Simulation summary

According to DFT (r2SCAN), SrCaPd (Pnma) has a G of 13 GPa and a modulus of elasticity in tension of 35 GPa.
According to DFT (r2SCAN), W₃CrNi₄B₄ (Pmn2₁) has a G of 169 GPa and a modulus of elasticity in tension of 428 GPa.
According to DFT (r2SCAN), GaCrSiO₅ (P-1) has a G of 98 GPa and a modulus of elasticity in tension of 247 GPa.
According to DFT (r2SCAN), LaTa₇O₁₉ (lanthanum heptatantalate) (P-6c2) has a G of 36 GPa and a modulus of elasticity in tension of 102 GPa.
According to DFT (r2SCAN), MnCoSi₂ (P2₁) has a G of 114 GPa and a modulus of elasticity in tension of 288 GPa.
At the r2SCAN+rVV10 level, BiSb₃Te₃ (R-3m) shows a G of 22 GPa and a modulus of elasticity in tension of 53 GPa.
At the r2SCAN+U level, PbCu₂O₄ (I4₁/a) shows a G of 59 GPa and a modulus of elasticity in tension of 158 GPa.
According to DFT (r2SCAN), Al₂TiO₅ (aluminum titanate) (Amm2) has a G of 103 GPa and a modulus of elasticity in tension of 267 GPa. When Al2TiO5 (Cmcm) is measured, the Young's modulus is 18 GPa (300 to 1260 K, mean over range, likely microcracked ceramic).
At the r2SCAN+rVV10 level, Tl7MoP8O16F16 (C2/m) shows a G of 7 GPa and a modulus of elasticity in tension of 19 GPa.
According to r2SCAN+rVV10, Ga4AlN5 (Cmc21) has a G of 117 GPa and a modulus of elasticity in tension of 294 GPa.
According to DFT (r2SCAN), CsRb₃Y₄Ti₆O₂₀ (P1) has a G of 45 GPa and a modulus of elasticity in tension of 111 GPa.
According to r2SCAN+rVV10, RhPdIn₂ (Fm-3m) has a G of 33 GPa and a modulus of elasticity in tension of 93 GPa.